Calculated properties

Compound; System; Theory; Remark; Result
amorphous HfO2 with 6.7 OH per nm²; "reaction C2H5* + H2O → C2H6O + H* at a full inhibitor layer of iodoethane (bound by EtI → C2H5* + I*; 1.7 per nm²), 1.19 nm² cell"; ωB97M-V//r2SCAN+rVV10; "r2SCAN+rVV10 missed its lab check on layers' densities and losses; one patch of a glass that a learned potential made; other bonds change too"; "reaction energy to the fully separated products, referenced to the separated reactants 0.29 eV; desorption energy of the gaseous by-product 1.10 eV"
bare Ru(0001); "reaction Si(OH)(OtBu)3 → C12H27O4Si* + H* (by O-H scission; Si(OH)(OtBu)3 = tris(tert-butoxy)(hydroxy)silane) at a full inhibitor layer of aniline (bound by aniline → C6H6N* + ½ H2; 1.9 per nm²), 1.57 nm² cell, gas at 10 Pa"; transition-state theory on optB88-vdW//r2SCAN+rVV10; "not checked against measurements; assumes that the H is carried off; with estimated vibrations"; "log10(r_net / s⁻¹) per site at 150 °C, competing reactions neglected 4.2; log10(r_net / s⁻¹) per site at 250 °C, competing reactions neglected 4.2; log10(r_net / s⁻¹) per site at 350 °C, competing reactions neglected 4.1"
NH2- and H-passivated Si(100)-(2×1) with one of each on every dimer and the NH2 groups lined up on a single side of the row; "reaction [C4H9S]* + HfCl4 → Cl* + [C4H9S]HfCl3 at a full inhibitor layer of butanethiol (bound by BuSH + NH2* → C4H9S* + NH3; 3.4 per nm²), less one molecule per cell,, 1.18 nm² cell, gas at 10 Pa"; transition-state theory on HSE06-D3(BJ)//r2SCAN+rVV10; "not checked against measurements; an unconfirmed saddle; the separated products may be too high; with estimated vibrations"; "log10(r_net / s⁻¹) per site at 150 °C, competing reactions neglected -7.5; log10(r_net / s⁻¹) per site at 250 °C, competing reactions neglected -2.2; log10(r_net / s⁻¹) per site at 350 °C, competing reactions neglected 0.2"
bare Ir(111); "reaction MoO2Cl2 → MoO2Cl* + Cl* at a full inhibitor layer of (dimethylamino)trimethylsilane (bound by SiMe3(NMe2) → SiC5H14N* + ½ H2; 1.9 per nm²), 1.59 nm² cell, gas at 10 Pa"; transition-state theory on rev-vdW-DF2//r2SCAN+rVV10; "not checked against measurements; from a constrained structure, not a true saddle; the inhibitors move aside, over an unknown barrier; the top may be a constrained point on the way into the layer; with estimated vibrations"; "Arrhenius activation energy for reaction from the adsorbed state (400 °C) 0.66 eV; log10 of the forward rate constant from the adsorbed state (s⁻¹) at 400 °C 8.7; log10 of the reverse rate constant in s⁻¹ at 400 °C 4.8; log10 of the forward turnover frequency in s⁻¹ at 400 °C, neglecting the reverse reaction -1.2"
TiN(100) (clean surface); "reaction CHO2* + H2 → HCOOH + H* at a full inhibitor layer of HCOOH (bound by HCOOH → CHO2* + ½ H2; 5.6 per nm²), 1.78 nm² cell"; RPBE//r2SCAN+rVV10; "r2SCAN+rVV10 missed its lab check on layers' densities and losses; a higher saddle may lie on the way"; "ETS − EIS, with the adsorbed state as initial state (IS) 2.15 eV; TS energy relative to separated reactants 2.16 eV"
bare C54-TiSi2(001) versus amorphous Si3N4 with 4.3 NH2 and 4.3 NH per nm²; initial uptake of tris(acetylacetonato)ruthenium with no inhibitor, precursor at 10 Pa; transition-state theory on r2SCAN+rVV10 (no better than guessing on published processes); "this method missed its lab check on sticking probabilities; first steps on ideal surfaces, not a film's selectivity; one patch of a glass that a learned potential made; the slab has a lower form; this approach missed its lab check on selectivity; uptake on TiSi2(001) may be too high"; "orders of magnitude in uptake-rate ratio, TiSi2(001) over Si3N4, at 150 °C 14.2; orders of magnitude in uptake-rate ratio, TiSi2(001) over Si3N4, at 250 °C 13; orders of magnitude in uptake-rate ratio, TiSi2(001) over Si3N4, at 350 °C 12.1"
bare C54 TiSi2(001) surface; "reaction C4H9S* + H2 → BuSH + H* at a full inhibitor layer of butanethiol (bound by BuSH → C4H9S* + H*; 5.1 per nm²), 1.57 nm² cell"; RPBE//r2SCAN+rVV10; "r2SCAN+rVV10 missed its lab check on layers' densities and losses; the slab has a lower form"; "reaction energy from the separated reactants to the adsorbed products 0.58 eV; reaction energy to the fully separated products, referenced to the separated reactants 0.25 eV; desorption energy of the gaseous by-product -0.33 eV"
clean W(110); "reaction MoOCl4 → MoOCl3* + Cl* at a full inhibitor layer of butanethiol (bound by BuSH → C4H9S* + ½ H2; 6.1 per nm²), 1.48 nm² cell, gas at 10 Pa"; transition-state theory on rev-vdW-DF2//r2SCAN+rVV10; "not checked against measurements; each molecule is taken to wait as the bound ion; from a constrained structure, not a true saddle; the adsorbed precursor is ionized, so this holds only at about one per cell; the inhibitors move aside, over an unknown barrier; the top may be a constrained point on the way into the layer; with estimated vibrations"; "Arrhenius activation energy for reaction from the adsorbed state (400 °C) 2.80 eV; log10 of the forward rate constant from the adsorbed state (s⁻¹) at 400 °C -8.8; log10 of the forward turnover frequency in s⁻¹ at 400 °C, neglecting the reverse reaction -10.8"